Computed values

Calculations on Fr2ThF6 (Immm) with r2SCAN yield a calculated E_gap of 6.7 eV.
With GW (G0W0@HSE06), we obtain for In5SnSb3Te (P1) a calculated E_gap of 0.3 eV.
With r2SCAN+U, we obtain for Co2V2O7 (C2/m) a calculated E_gap of 1.8 eV.
With HSE06, we obtain for Cm(HF)(BF4)2F (P21/m) a calculated E_gap of 7.9 eV.
Calculations on Y6SiTe3S2 (C2/m) with HSE06 yield a calculated E_gap of 0.0 eV.
With HSE06, we obtain for Mg6Sn2Ge (P-3m1) a calculated E_gap of 0.3 eV.
Calculations on Ba2InF8 (C2/m) with HSE06 yield a calculated E_gap of 1.9 eV.
Calculations on C8H12N2O6 (P21/c) with HSE06 yield a calculated E_gap of 4.0 eV.